crystal & space group & system & method & remark & result \\
\hline
diamond (C) & - & complex of Ge at a substitutional site and O at a substitutional site, charge +2, atom: Ge with 3 C at 1.76 Å and 1 O at 1.82 Å, part of the defect & r2SCAN ΔSCF & such values missed their lab check; one k-point can split like atoms by about 0.3 eV & core-level Ge 2p binding-energy shift (relative to Ge on C's site at charge 0) 3.01 eV; initial-state part of the Ge 2p shift (relative to Ge on C's site at charge 0) 2.83 eV; final-state (screening) part of the Ge 2p shift (relative to Ge on C's site at charge 0) 0.18 eV \\
GeO2/Ge(001) & - & Ge atom (bonded to 4 O at 1.74 to 1.76 Å; 5.4 Å into the amorphous GeO2 from the interface) in a stack & HSE06 ΔSCF & atoms' shifts narrowly missed their lab check; one small model of the interface; includes this model's interface dipole & core-level Ge 2p binding-energy shift (relative to the mean line inside the Ge) 2.34 eV \\
wurtzite AlN & - & complex of a Ge-for-Al substitution and a S-for-N substitution, charge 0, atom: Ge with 3 N at 2.00 Å, 2 Al at 2.47 to 2.48 Å and 1 S at 2.49 Å, part of the defect & PBEsol ΔSCF on r2SCAN geometries & such values missed their lab check & core-level Ge 2p binding-energy shift (relative to Ge on Al's site at charge +1) -2.07 eV \\
Al2O3/Ge(001) & - & Ge atom (bonded to 1 O at 1.84 Å and 3 Ge at 2.49 to 2.55 Å; 0.0 Å from the defect's centre; 0.3 Å into the Ge from the interface) at a Ge dangling bond (backed by three Ge) (charge +1; 0.3 Å into the Ge from the interface) in a stack & PBEsol ΔSCF on HSE06 geometries & atoms' shifts narrowly missed their lab check; one small model of the interface; includes a wider rearrangement of the stack; a final state kept from drawing electrons into an empty level & core-level Ge 2p binding-energy shift (relative to the mean line inside the Ge without the defect) 0.62 eV; initial-state part of the Ge 2p shift (relative to the mean line inside the Ge without the defect) 0.46 eV; final-state (screening) part of the Ge 2p shift (relative to the mean line inside the Ge without the defect) 0.16 eV \\
pseudomorphic Si0.5Ge0.5/Si(001) & - & Ge atom (bonded to 2 Si at 2.39 to 2.62 Å and 2 Ge at 2.45 to 2.51 Å; 3.5 Å from the defect's centre; 2.4 Å into the Si0.5Ge0.5 from the interface) at a Ge vacancy (charge -2; 4.9 Å into the Si0.5Ge0.5 from the interface) in a stack & HSE06 ΔSCF & atoms' shifts narrowly missed their lab check; one small model of the interface & core-level Ge 2p binding-energy shift (relative to the same atom without the defect) -0.83 eV \\
pseudomorphic Si0.75Ge0.25/Si(001) & - & Ge atom (bonded to 4 Si at 2.39 to 2.42 Å; 3.8 Å from the defect's centre; 6.2 Å into the Si0.75Ge0.25 from the other interface) at a Ge vacancy (charge -1; spin moment 1 μB; 7.6 Å into the Si0.75Ge0.25 from the interface) in a stack & r2SCAN ΔSCF on HSE06 geometries & atoms' shifts narrowly missed their lab check; one small model of the interface; the mean of any spin-split line & core-level Ge 2p binding-energy shift (relative to the mean line inside the Si0.75Ge0.25 without the defect) -0.32 eV \\
SiO2/Ge(001) & - & Ge atom (bonded to 1 P at 2.40 Å and 3 Ge at 2.45 to 2.48 Å; bonded to the added P; 2.0 Å into the Ge from the interface) at a Ge dangling bond (backed by two Ge and one O) with P in place of the Ge (charge 0; 0.6 Å into the Ge from the interface) in a stack & PBEsol ΔSCF on HSE06 geometries & atoms' shifts narrowly missed their lab check; one small model of the interface & core-level Ge 2p binding-energy shift (relative to the mean line inside the Ge without the defect) -0.03 eV; initial-state part of the Ge 2p shift (relative to the mean line inside the Ge without the defect) -0.06 eV; final-state (screening) part of the Ge 2p shift (relative to the mean line inside the Ge without the defect) 0.03 eV \\
HfO2/SiO2/Si0.75Ge0.25(001) (channel strained to Si) & - & Ge atom (bonded to 3 Si at 2.38 to 2.48 Å; 2.2 Å from the defect's centre; 3.2 Å into the Si0.75Ge0.25 from the Si0.75Ge0.25/SiO2 interface at the channel's upper face) at a Si vacancy (charge -1; spin moment 1 μB; 1.7 Å into the Si0.75Ge0.25 from the Si0.75Ge0.25/SiO2 interface at the channel's upper face) in a stack & r2SCAN ΔSCF on HSE06 geometries & atoms' shifts narrowly missed their lab check; one small model of the interface; the alloy is an ordered stand-in; the mean of any spin-split line; atoms move off their sites & core-level Ge 2p binding-energy shift (relative to the same atom without the defect) -1.01 eV \\
diamond-cubic Ge & Fd-3m & Bi on Ge's site next to C on Ge's site, at the measured lattice, charge -1, atom: Ge with 1 C at 1.98 Å and 3 Ge at 2.43 to 2.52 Å, 2.0 Å from the defect & r2SCAN ΔSCF & such values missed their lab check; one k-point can split like atoms by about 0.3 eV & core-level Ge 2p binding-energy shift (relative to the perfect crystal) -0.01 eV; initial-state part of the Ge 2p shift (relative to the perfect crystal) -0.07 eV; final-state (screening) part of the Ge 2p shift (relative to the perfect crystal) 0.06 eV \\
alpha-quartz GeO2 & P3121 & F on O's site next to F on O's site, charge 0, atom: Ge with 2 O at 1.76 to 1.78 Å, 1 F at 1.78 Å and 1 Ge at 2.46 Å, 1.1 Å from the defect & r2SCAN ΔSCF & such values missed their lab check & core-level Ge 2p binding-energy shift (relative to the perfect crystal) -0.11 eV; initial-state part of the Ge 2p shift (relative to the perfect crystal) 0.25 eV; final-state (screening) part of the Ge 2p shift (relative to the perfect crystal) -0.36 eV \\
C-type Y2O3 & - & complex of a F-for-O substitution and a Ge-for-Y substitution, charge -2, on the Y site with 6 O at 2.25 to 2.33 Å, atom: Ge with 2 O at 1.96 to 1.99 Å, part of the defect & HSE06 ΔSCF on r2SCAN geometries & such values missed their lab check & core-level Ge 2p binding-energy shift (relative to Ge on Y's site at charge +1) -3.83 eV \\
SiO2 on (001)-oriented Si0.75Ge0.25 strained to match the silicon lattice & - & Ge atom (bonded to 3 Si at 2.36 to 2.37 Å and 1 Ge at 2.43 Å; 4.5 Å from the defect's centre; 7.7 Å into the Si0.75Ge0.25 from the other interface) at interstitial H (charge -1; 8.9 Å into the Si0.75Ge0.25 from the interface) in a stack & r2SCAN ΔSCF on HSE06 geometries & atoms' shifts narrowly missed their lab check; one small model of the interface; the alloy is an ordered stand-in & core-level Ge 2p binding-energy shift (relative to the same atom without the defect) -0.27 eV \\